Calculations on CrCo₂ in Cmcm (+1% biaxial strain in the (001) plane) with PET-OMat-S (machine-learned potential) yield a ΔE vs. the undeformed cell of 2.942 meV per atom and a mean in-plane normal stress in the tension-positive convention of 4.327 GPa.
With DFT-PBEsol, we obtain for monoclinic ZrO₂ (+2.25% shear strain between [100] and [010]) a ΔE vs. the undeformed cell of 2.409 meV per atom and a shear stress τ of 2.947 GPa.
Calculations on V2TiZr2N5 in R3m (+1.5% uniaxial strain along [0001]) with PET-OMat-S (machine-learned potential) yield a ΔE vs. the undeformed cell of 1.836 meV per atom and a σ (uniaxial, tension positive) of 3.777 GPa.
With EAM (force field), we obtain for Ta₄Au in Fmmm (+1.6% biaxial strain in the (001) plane, other dimensions held) (remark: doubtful: it relaxed to a cell whose proportions differ from the given one's by over 8%) a ΔE vs. the undeformed cell of 10.57 meV per atom and a mean in-plane normal stress in the tension-positive convention of 5.635 GPa.
With PET-OMat-S (machine-learned potential), we obtain for Fe₃Ni₅ in R-3m (+1.6% biaxial strain in the (0001) plane) a ΔE vs. the undeformed cell of 6.361 meV per atom and a mean in-plane normal stress in the tension-positive convention of 5.493 GPa.
Calculations on TaNb₂MoC₄ in Cm (+1.8% shear strain between [100] and [010]) with PET-OMat-S (machine-learned potential) yield a ΔE vs. the undeformed cell of 2.474 meV per atom and a shear stress τ of 3.894 GPa.
Calculations on TlGaF₆ in R-3 (-1.5% biaxial strain in the (0001) plane) with DFT-r2SCAN yield a ΔE vs. the undeformed cell of 1.425 meV per atom and a mean in-plane normal stress in the tension-positive convention of -0.678 GPa.
Calculations on C3H5N3O8 in Cmc21 (-1% biaxial strain in the (001) plane) with rVV10 yield a ΔE vs. the undeformed cell of 0.272 meV per atom and a mean in-plane normal stress in the tension-positive convention of -0.483 GPa.
Calculations on ordered Hg₀.₅Zn₀.₅Se in Cm (-0.75% uniaxial strain along [11-20]) with DFT-PBEsol (remark: doubtful: it relaxed to a cell whose proportions differ from the given one's by over 8%) yield a ΔE vs. the undeformed cell of 0.228 meV per atom and a σ (uniaxial, tension positive) of -0.367 GPa.
Calculations on Sn₄CGe₃ in P3m1 (+5.4% shear strain between [0001] and [1-100]) with GFN1-xTB (tight binding) yield a ΔE vs. the undeformed cell of 0.932 meV per atom and a shear stress τ of 0.757 GPa.
Calculations on ordered GaTe₀.₅S₀.₅ in R3m (-2% uniaxial strain along [1-100]) with rev-vdW-DF2 yield a ΔE vs. the undeformed cell of 2.470 meV per atom and a σ (uniaxial, tension positive) of -1.441 GPa.
Calculations on Ru₃CoAgAl₄ in Fmm2 (+3.6% biaxial strain in the (001) plane) with SevenNet-l3i5 (machine-learned potential) yield a ΔE vs. the undeformed cell of 18.77 meV per atom and a mean in-plane normal stress in the tension-positive convention of 5.924 GPa.
With rigid-ion Morse (force field), we obtain for 2H-CuAlO₂ (+1.5% biaxial strain in the (10-10) plane, other dimensions held) a ΔE vs. the undeformed cell of 7.565 meV per atom and a mean in-plane normal stress in the tension-positive convention of 7.827 GPa.
With EAM (force field), we obtain for Mg₅Zr₃ in I4/mmm (-1.5% biaxial strain in the (001) plane) a ΔE vs. the undeformed cell of 4.083 meV per atom and a mean in-plane normal stress in the tension-positive convention of -2.121 GPa.
With PET-OMat-S (machine-learned potential), we obtain for La₃TiO₄Cl₅ in Pnma (-1% biaxial strain in the (100) plane) a ΔE vs. the undeformed cell of 1.370 meV per atom and a mean in-plane normal stress in the tension-positive convention of -1.112 GPa.
Calculations on Nb₂TiMo in P4/mmm (+1% uniaxial strain along [001]) with CHGNet 0.3.0 (machine-learned potential) yield a ΔE vs. the undeformed cell of 0.328 meV per atom and a σ (uniaxial, tension positive) of 0.590 GPa.